With PBEsol on r2SCAN geometries, we obtain for vacancy-mediated migration of Cu in AlSc (Pm-3m) (on Sc's site, paired with a vacancy of Sc, rich limits set by the pure elements or spontaneous vacancies, ignoring other compounds) (remark: the same calculation in r2SCAN missed its lab check; the whole cell distorts, so it may depend on the cell's size; may not be converged with the cell's size; an upper bound; diffusion in real samples may be far faster) an activation energy of diffusion with equilibrium vacancies (Sc-rich) of 2.88 eV and an activation energy of diffusion with equilibrium vacancies (Al-rich) of 1.94 eV.

With r2SCAN+rVV10 on rev-vdW-DF2 geometries, we obtain for an ordered monolayer of the thiol C7H8S (R-SH → RS* + H*, R = benzyl, H* on a surface anion) on α-Al2O3 (surface orientation (0001), no adsorbates) (remark: not checked against measurements; a small difference, which magnifies errors) a reaction energy per added molecule (on going from 2.56 to 3.41 per nm², negative if favourable) of -1.3 eV and a reaction energy per added molecule (on going from 3.41 to 5.11 per nm², negative if favourable) of -1.4 eV.

With harmonic transition-state theory on optB88-vdW//rev-vdW-DF2, we obtain for SiI2N(CH3)2* → N(CH3)2* + SiI2* on the Si/Ti-terminated C54-TiSi2(131) surface, indexed with a < b < c (remark: the same calculation in rev-vdW-DF2 missed its lab check on barriers; an adsorbate has partly split; further bonds break past the saddle) a log10 of the forward rate constant in s⁻¹ (200 °C) of 7.3, a log10 of the forward rate constant in s⁻¹ (300 °C) of 8.5 and a log10 of the forward rate constant in s⁻¹ (400 °C) of 9.3.

With LAK on r2SCAN geometries, we obtain for an O atom (bonded to 3 In; 3.08 Å from the defect) at an O vacancy (charge 0; the missing O was bonded to 2 In and 2 Zn; nearest metals In at 1.7 Å, Zn at 1.7 Å, In at 2.4 Å, Zn at 2.7 Å and Zn at 3.1 Å) in amorphous In-Ga-Zn oxide (In:Ga:Zn = 5:1:6) (remark: such values missed their lab check; a learned potential made the glass) a quadrupole coupling C_Q of ¹⁷O of 4.12 MHz.

Calculations on Te on Si's site next to Te on Si's site in diamond cubic Si (Fd-3m) (charge +1, spin 1/2, about C3v symmetry, nucleus: Si with 4 Si at 2.34 to 2.36 Å, 5.75 Å from the atom with the most spin, mean of 3 alike) with PBEsol on HSE06 geometries (remark: probably depends on the cell's size) yield a net spin on the atom (in its Voronoi cell) of 0.005 electrons.

With HSE, we obtain for Ta on Hf's site in HfO2 (Pca21) (charge 0, spin 1/2, about C1 symmetry, nucleus: Hf with 7 O at 2.04 to 2.23 Å, 3.5 Å from the atom with the most spin) (remark: the electron may be partly the host's own) a net spin on the atom (in its Voronoi cell) of 0.003 electrons and a net d spin on the atom (in its PAW sphere) of 0.002 electrons.

With r²SCAN, we obtain for niobium interstitial in amorphous Si3N4 (charge +1, Fermi level at mid-gap, mean over cells' lowest sites) (remark: not checked against measurements; a learned potential made the glass; the guest binds to a flaw of the glass in some cells) a solution energy (against bulk Nb) of 1.23 eV and a solution energy (against a free Nb atom) of -5.19 eV.

With r2SCAN-D4//ωB97X-D3(BJ), we obtain for the gas-phase dissociation Fe(CO)3(thf) → Fe(CO)3 + THF (thf: tetrahydrofuran) (remark: not checked against measurements) a bond dissociation energy at 0 K of 1.14 eV.

Calculations on interstitial F (F_i) diffusion in ruthenium dioxide (P4_2/mnm) with r2SCAN+rVV10 on rescaled r2SCAN geometries (remark: not checked against measurements; run without spin, though r2SCAN would give the crystal moments; an unconverged hop may be higher; a lower path may have been missed) yield a migration barrier for diffusion along [001] (without zero-point energy) of 0.16 eV and a migration barrier for diffusion along [001] (with zero-point energy from r2SCAN) of 0.14 eV.

Calculations on the reaction Ti* + 4 F* + 3 SiH4(g) → Ti vacancy + TiH3F(g) + 3 SiH3F(g) at a top Ti atom (originally bonded to 4 O and 2 F) on (101) facet of anatase TiO2, fluorinated with 10.3 F per nm² (1.16 nm² cell) with rev-vdW-DF2//r2SCAN+rVV10 (remark: r2SCAN+rVV10 missed its lab check on which materials etch) yield an overall reaction energy per atom removed of 6.20 eV.

Calculations on gaseous SiCl(OMe)3 (name: chlorotrimethoxysilane) with binary-encounter-Bethe (BEB) theory on G0W0 levels//ωB97X-D3(BJ) (remark: not checked against measurements) yield a total electron-impact ionization cross section at 12 eV of 0.138 Å², a total electron-impact ionization cross section at 15 eV of 1.84 Å², a total electron-impact ionization cross section at 20 eV of 5.90 Å², a total electron-impact ionization cross section at 30 eV of 12.4 Å², a total electron-impact ionization cross section at 50 eV of 18.2 Å² and a total electron-impact ionization cross section at 70 eV of 19.7 Å².

Calculations on the band of the umbrella of CH3 bonded to Si (3 modes per cell) at the reacting site before the step O-SiMe3* + ZrCl4 → O-ZrCl3* + SiMe3Cl (earlier: SiMe3(NMe2) binds at O-H and loses NMe2 as HNMe2) on (101)-oriented alpha-cristobalite SiO2 with 4.9 Q3 Si-OH surface sites per nm² (1.6 nm² cell) with r2SCAN+rVV10 (remark: such values missed their lab check in r2SCAN+rVV10) yield a harmonic wavenumber of the band's lowest mode of 1268 cm-1 and a harmonic wavenumber of the band's highest mode of 1279 cm-1.

With HSE, we obtain for F on O's site next to a vacancy of Mg in MgO (Fm-3m) (charge +1, spin 1, about Cs symmetry, nucleus: O with 5 Mg at 2.12 to 2.23 Å, with the most spin) (remark: HSE06, which gave the structure, may spread the hole too far) a principal ¹⁷O hyperfine value (smallest in size) of 33.0 MHz, a principal ¹⁷O hyperfine value (middle in size) of 34.5 MHz, a principal ¹⁷O hyperfine value (largest in size) of -136 MHz and a core-polarization part of the isotropic ¹⁷O hyperfine coupling of 48.1 MHz.

Calculations on gaseous PCl2(NiPr2)⁻ (doublet, anion of: dichloro(diisopropylamino)phosphine) with ωB97X-D3(BJ) yield a zero-point energy of 5.393 eV.

Calculations on the etch step *OH + *OH → *O + H2O(g) (H2O forming from OH and a neighbouring OH; once the site has reacted with 2 HBr) on bare m-ZrO2(001) surface (1.07 nm² cell) with r2SCAN+rVV10 (remark: not checked against measurements; the initial surface may have a lower form; the surface is metastable, as it has a lower form) yield a reaction energy (to the separated products) of 1.45 eV.

Calculations on Ni substituting for Al at the Σ5 (310)[001] symmetric tilt grain boundary in L12 Al3Sc (most stable site, one solute atom per 1.06 nm²) with r²SCAN yield a shortest Ni-Al distance from the solute of 2.42 Å, a shortest Ni-Sc distance from the solute of 3.18 Å and a Voronoi volume of the Ni solute of 15.0 Å³.

With r2SCAN on r2SCAN+rVV10 geometries, we obtain for a C atom (bonded to O and 2 Co) of intact adsorbed dicobalt hexacarbonyl tert-butylacetylene on bare (100)-oriented germanium surface with asymmetric dimers in a primitive (2×2) pattern (coverage 0.78 per nm²) (remark: partly dissociated, with a bond stretched by over 18%) a Bader charge of C (ground state) of 0.89 e.

With ωB97X-D3(BJ), we obtain for the transition state of the gas-phase abstraction Rh(EtCp)(chd) + CH3 → Rh(cyclo[CH2CHCHCHCHCH])(EtCp) + CH4 (doublet path; chd: 1,3-cyclohexadiene) a C-H distance (breaking bond) of 1.26 Å, a C-H Mayer bond order (breaking bond) of 0.59, a C-H distance (forming bond) of 1.46 Å and a C-H Mayer bond order (forming bond) of 0.45.

Calculations on a surface Cu atom (bonded to H and 8 Cu, and to Ge of the adsorbate; 0.1 Å above the adsorbate-free surface's top heavy atom; one of 3 alike) beside reacted GeH4 (split into GeH3 (on Cu) and H (on Cu)) on adsorbate-free Cu(100) (coverage 0.99 per nm²) with r2SCAN ΔSCF on r2SCAN+rVV10 geometries (remark: its lab check passed, but had no case like this; other products may be lower) yield a core-level Cu 2p3/2 binding energy (from the Fermi level, calibrated to one measured line) of 932.97 eV, a core-level Cu 2p3/2 binding-energy shift (relative to the substrate's own line) of 0.16 eV, an initial-state part of the Cu 2p3/2 shift (relative to the substrate's own line) of 0.06 eV and a final-state (screening) part of the Cu 2p3/2 shift (relative to the substrate's own line) of 0.10 eV.

With HSE, we obtain for near-interfacial Cu_i defect in an a-Al2O3/a-InGa3Zn2O8 stack (1.0 Å into the amorphous InGa3Zn2O8 from interface 2, bonded to 4 O at charge +3, bonded to 2 O at charge +1) (remark: one site in one model; the defect moves or rebonds away from this site) a net spin moment (charge state +3) of 0.00 μB, a length of the Cu atom's shortest bond, to O (charge state +3) of 1.777 Å and an intrinsic atomic orbital (IAO) charge of the Cu atom (charge state +3) of 1.42 e.

Calculations on H abstraction from adsorbed BHOC(CH3)(CHC(CH3)(O)), giving BOC(CH3)(CHC(CH3)(O))* + H*, on Ir(100) with harmonic transition-state theory on optB88-vdW//rev-vdW-DF2 (remark: the same calculation in rev-vdW-DF2 missed its lab check on barriers; the saddle is mainly another motion than the bond's breaking) yield a log10 of the forward rate constant in s⁻¹ (200 °C) of 12.1, a log10 of the forward rate constant in s⁻¹ (300 °C) of 12.2, a log10 of the forward rate constant in s⁻¹ (400 °C) of 12.3 and a log10 of the backward rate constant in s⁻¹ (300 °C, per site at unit coverages) of 4.2.

Calculations on the reaction Si-H + H2S → Si-SH + H2 of one molecule with one Si-H bond in a-Si:H supercell of composition H12Si108 (hydrogen atomic fraction 10%) (at one 1.49 Å bond picked as typical, with the attacked Si bonded to 2 H and 2 Si, and the leaving H to 1 Si) with transition-state theory on r2SCAN+rVV10 (remark: not checked against measurements; a learned potential made the glass; some cells of the glass have a lower form; may be several orders of magnitude too high; no tunnelling or back reaction) yield a log10 of the rate per bond in s⁻¹ (in equilibrium with the gas at 1 bar, 25 °C) of -22.3.

With harmonic transition-state theory on optB88-vdW//rev-vdW-DF2, we obtain for Al(CH3)2I* → Al(CH3)I* + CH3* on the Al/Cu-terminated η2-CuAl(001) surface, indexed with b < c < a (remark: the same calculation in rev-vdW-DF2 missed its lab check on barriers) a log10 of the forward rate constant in s⁻¹ (200 °C) of 11.2, a log10 of the forward rate constant in s⁻¹ (300 °C) of 11.5, a log10 of the forward rate constant in s⁻¹ (400 °C) of 11.8, a log10 of the backward rate constant in s⁻¹ (300 °C, per site at unit coverages) of 9.2 and a log10 of the reaction probability per collision from the gas (300 °C) of 0.0.

With r2SCAN+rVV10, we obtain for the band of the torsion of CH3 bonded to three Ru (one mode per cell) at the reacting site before the step Me* → CH2* + H* (earlier: Me is adsorbed alone) on adsorbate-free Ru(0001) (1.0 nm² cell) (remark: not checked against measurements) an infrared intensity (per cell, field normal to the surface) of 0.0 km/mol.

Calculations on tin-doped Hf0.5Zr0.5O2, orthorhombic, space group Pbcn (No. 60), 6.25% cation-site doping (clamped to the polar phase's (001) plane at 0% biaxial strain, in its own lowest orientation, one quasi-random Hf15Zr15Sn2O64 cell) with HSE06 on r2SCAN+rVV10 geometries (remark: not checked against measurements) yield an energy relative to the polar Pca21 film of 10.2 meV per formula unit.

Calculations on an O atom (of a hydroxyl; neighbours In at 2.09 Å (which has 5 O), In at 2.16 Å (6 O); H at 0.986 Å; 0.99 Å from the defect) at interstitial H (charge +1; as a hydroxyl; nearest metals Ga at 2.4 Å, In at 2.5 Å, In at 2.5 Å, Zn at 2.7 Å and Ga at 2.9 Å) in a-In–Ga–Zn–O with cation ratio In:Ga:Zn = 1:3:2 (1 eV broadening, energy scale calibrated to ZnO's measured peak) with LAK with a full core hole on r2SCAN geometries (remark: not checked against measurements; a learned potential made the glass) yield a peak cross-section of the O K-edge absorption (1st of 4 peaks) of 0.64 Mb, a peak cross-section of the O K-edge absorption (2nd of 4 peaks) of 1.18 Mb, a peak cross-section of the O K-edge absorption (3rd of 4 peaks) of 1.01 Mb and a peak cross-section of the O K-edge absorption (4th of 4 peaks) of 0.43 Mb.

Calculations on a free-standing (10-10) film of 4 cation layers cut from hexagonal (P-3m1) La2O3 (indexed on a 3.9 × 3.9 × 6.1 Å cell, 2×1 cell, with 2 H2O taken up on each face per 48 Å² cell) with r2SCAN+rVV10 (remark: not checked against measurements; the bare film is only metastable; sensitive to the arrangement of H) yield a change in ionisation energy from the bare film (from the bulk band edge, mean of both faces) of -0.08 eV.

Calculations on the aqueous cleavage of the Si-O bond of Si(OH)3-OSO2OH (a cluster model of SiO2 in sulfuric acid) by OH⁻ with N(CH3)4⁺ (3 further explicit waters, etchant at 1 mol/L, its parts already together, associative path) with ωB97M-V/SMD//B3LYP-D4 (remark: this method missed its lab check; no saddle was found, so a constrained structure stands in for it) yield an electronic energy of the second transition state relative to the separated reactants (Si-O breaks and H transfer) of -190.9 kJ/mol.

Calculations on the reaction Co(N2H4)* + 2 Cl* → Co vacancy + CoCl2(N2H4)(g) at a top Co atom (originally bonded to 5 Cl) on (10-14) surface of CoCl2 (1.49 nm² cell) with HSE06-D3(BJ)//r2SCAN+rVV10 (remark: not checked against measurements) yield a desorption energy of the etch product of 2.89 eV.

With LAK on r2SCAN geometries, we obtain for an O atom (bonded to 3 Ga and 1 Zn; 2.84 Å from the defect) at an O vacancy holding one H (charge +1; as H on metal; the missing O was bonded to 2 Ga; nearest metals Ga at 1.8 Å, Ga at 2.4 Å, Zn at 2.7 Å, Ga at 2.9 Å and Zn at 3.0 Å) in amorphous In-Ga-Zn oxide (In:Ga:Zn = 1:4:1) (remark: such values missed their lab check; a learned potential made the glass) a quadrupole coupling C_Q of ¹⁷O of 2.29 MHz.

Calculations on an O atom (bonded to 1 In and 3 Zn; 3.21 Å from the defect) at an O vacancy (charge +2; the missing O was bonded to 4 Zn; nearest metals Zn at 1.7 Å, Zn at 2.4 Å, Zn at 2.7 Å, Zn at 2.9 Å and In at 3.1 Å) in amorphous In-Zn-O with In:Zn = 1:5 with HSE06 on r2SCAN geometries (remark: such values missed their lab check; a learned potential made the glass; includes a lasting rearrangement of the glass) yield a quadrupole coupling C_Q of ¹⁷O of 2.66 MHz.

Calculations on La_Zr in zircon-type ZrSiO4 (charge +1, spin 1, about C1 symmetry, nucleus: La with 8 O at 2.30 to 2.60 Å, part of the defect, 4.86 Å from the atom with the most spin) with DD-PBE0 on HSE06 geometries (remark: the defect's images may have set the spin's place; the isotropic part lacks core polarization) yield an isotropic ¹³⁹La hyperfine coupling a of -2.53 MHz and an axial ¹³⁹La hyperfine coupling b (A∥ = a + 2b) of 8.59 MHz.